{"compound": "the reaction Zr(CH3O)(MeCp)2(CH3)* → Zr(MeCp)2(CH3)* + CH3O* on Al-terminated D023-ZrAl3(110)", "method": "optB88-vdW//rev-vdW-DF2", "remark": "the same calculation in rev-vdW-DF2 missed its lab check; the barrier may be too low, as DFT didn't follow the whole path", "activation barrier from the adsorbed reactant [eV]": 0.95, "energy of the transition state relative to the gas-phase reactant [eV]": -0.52}
{"compound": "glassy In2O3", "system": "one He atom, at one cell's bottleneck, in a ring of 5 In and 5 O atoms, centred 1.41 Å from the nearest atom of the undisturbed glass, closest contact He to O 2.04 Å", "method": "r2SCAN+rVV10", "remark": "a learned potential made the glass; bonds of the glass change", "length of the hop over the barrier [Å]": 3.5, "largest net move of an atom of the glass in the hop over the barrier [Å]": 0.9}
{"compound": "wurtzite GaN", "space_group": "P6_3mc, No. 186", "system": "complex formed by Zn at the Ga position and B at the Ga position, charge 0, spin 1/2, about C1 symmetry", "method": "DD-PBE0 on HSE06 geometries", "net spin on all the B atoms [electrons]": 0.00, "net spin on all the Ga atoms [electrons]": -0.01, "net spin on all the N atoms [electrons]": 1.01, "net spin on all the Zn atoms [electrons]": 0.00}
{"compound": "4H-SiC", "space_group": "P63mc", "system": "Si on C's site next to vanadium (V, which isn't a vacancy) on Si's site, 4H polytype, charge +3, Cs symmetry, local vibrational mode: the highest of 4, mainly a stretch of C-Si", "method": "HSE06 at r2SCAN's lattice", "remark": "may lie within the host's longitudinal optical band", "harmonic wavenumber [cm-1]": 997}
{"compound": "the reaction NH3* + I* → NH2* + HI* on Sc/Si-terminated ScSi(010) (axes c < a < b)", "method": "rev-vdW-DF2", "remark": "this method missed its lab check; a lower path, on which other bonds change too, may exist", "activation barrier from the separately adsorbed reactants [eV]": 2.26}
{"compound": "S-decorated O vacancy near the interface of amorphous SiO2 on amorphous InGaZnO4", "system": "0.3 Å into the amorphous SiO2 from interface 1", "method": "HISS", "remark": "one site in one model; a nearby site is lower; a lower state of another sort isn't counted; the passivant doesn't stay bonded at the defect; includes a wider rearrangement of the stack; an unsure charge correction; its depth differs with its charge; not checked against measurements", "binding energy (positive if bound) relative to a free S atom (Fermi level at the VBM of amorphous InGaZnO4) [eV]": 6.28}
{"compound": "F elimination from adsorbed TiF4 to adsorbed TiF3 on Al-terminated Al3Ti(110) already carrying 15.0 F/nm²", "system": "1.4 nm² cell", "method": "rev-vdW-DF2", "remark": "this method missed its lab check on clean surfaces' barriers; the layer has a lower arrangement that the search missed; the surface itself rearranges; the layer rearranges into a higher form than its reference, and a lower one may exist; may include a further rebuilding of the surface; a lower path, on which other bonds change too, may exist; only an estimate, as no saddle converged; it binds differently on the clean surface", "energy of the transition state less that on the clean surface, both relative to the gas [eV]": 3.56}
{"compound": "pristine TiN (100) facet", "system": "W atom (in F4W; bonded to 4 F, and to N and 2 Ti of the surface) of the adsorbed product of the step WF5* → WF4* + F* (earlier: WF6 dissociates at its bond to F), coverage 0.86 per nm²", "method": "r2SCAN ΔSCF on r2SCAN+rVV10 geometries", "remark": "its lab check passed, but had no case like this; its calibration, in a metal, may not carry over; the product may have lower forms; less sure for a transition metal in a compound", "core-level W 4f7/2 binding energy (from the Fermi level, calibrated to one measured line) [eV]": 32.19}
{"compound": "bilayer of GaSe-type GaInS2 (S-In-Ga-S from the bottom) on SnSe2 midway between AbC AccA and AbC BaaB stacking", "system": "sites lettered from the bottom, anions in capitals, strained to a common lattice", "method": "DFT-LDA", "remark": "not checked against measurements", "energy relative to AbC AccA stacking [meV per unit cell]": 18.85, "interlayer spacing between the facing atomic planes [Å]": 3.038, "electrostatic potential step (vacuum above minus below) [mV]": 299.9}
{"compound": "F-covered monoclinic HfO2(-111), 18.3 F atoms/nm²", "system": "ligand transfer F* + HBr → Br* + HF, which hands Br to a top Hf atom (originally bonded to 5 F and 3 O), 1.31 nm² cell", "method": "r2SCAN+rVV10", "remark": "this method missed its lab check on barriers; a higher saddle may lie on the way; a lower path may exist; a surface atom is also pulled from its site; other bonds change too; the product has a lower form; the saddle covers only part of the step; the starting site has a lower form; the surface is metastable, as it has a lower form", "overall barrier (largest rise from any state to a later one, desorption included) [eV]": 1.51}
{"compound": "WSi2", "space_group": "I4/mmm", "system": "Y migration by the vacancy mechanism, on W's site, paired with a vacancy of W, rich limits set by the pure elements or spontaneous vacancies, ignoring other compounds", "method": "r2SCAN meta-GGA", "remark": "this method missed its lab check; may not be converged with the cell's size; an upper bound; diffusion in real samples may be far faster", "activation energy of diffusion with equilibrium vacancies (W-rich) [eV]": 9.06, "activation energy of diffusion with equilibrium vacancies (Si-rich) [eV]": 8.13}
{"compound": "amorphous gallium-zinc oxide (2:1 Ga:Zn)", "system": "Zn atom (bonded to 4 O; 3.36 Å from the defect) at an O vacancy (charge 0; the missing O was bonded to 3 Ga; nearest metals Ga at 1.5 Å, Ga at 1.9 Å, Ga at 2.2 Å, Ga at 3.1 Å and Zn at 3.4 Å)", "method": "r2SCAN meta-GGA", "remark": "such values missed their lab check; a learned potential made the glass; includes a lasting rearrangement of the glass", "quadrupole coupling C_Q of ⁶⁷Zn [MHz]": 21.6, "field-gradient asymmetry η": 0.28}